Computed values

## bare Si(111)-2×2 with adatoms, band of the bend of SiH bonded to three Si (2 modes per cell) at the reacting site after the step AsH3(g) → AsH2* + H* (at an adatom and the nearest rest atom (bare Si and bare Si)), simulation cell of 1.5 nm²
r2SCAN+rVV10 results
remark: the product may have lower forms
intensity-weighted average harmonic wavenumber: 628 cm⁻¹
harmonic frequency with H replaced by D: 468 cm⁻¹

## corundum (alumina), substitutional Y on the Al site complexed with an O interstitial, charge +1, C1 symmetry, local vibrational mode: the only one, mainly a stretch of O-O
HSE06 at r2SCAN's lattice results
remark: its lab check passed, but had no case like this
harmonic vibrational wavenumber: 1274 cm⁻¹

## wurtzite gallium nitride (#186), substitutional As on the N site complexed with a Be interstitial, charge +2, Cs symmetry, local vibrational mode: the 4th highest of 7, in a phonon gap
r2SCAN meta-GGA results
remark: its lab check passed, but had no case like this
harmonic vibrational wavenumber: 468 cm⁻¹

## α-cristobalite SiO2(101) with 4.9 single silanols per nm², band of the Hf-O stretch of OH bonded to Hf (one mode per cell) at the reacting site after the step O-Hf(C5H5)(NMe2)(OH)* + H2O → O-Hf(C5H5)(OH)2* + HNMe2 (earlier: HfCp(NMe2)3 binds at O-H and loses NMe2 as HNMe2, then H2O replaces the grafted group's NMe2 with OH, releasing HNMe2), 1.6 nm² cell
rev-vdW-DF2 results
remark: such values missed their lab check in r2SCAN+rVV10; the product may have lower forms; less sure, as it couples to atoms that were held
ω_harm: 577 cm⁻¹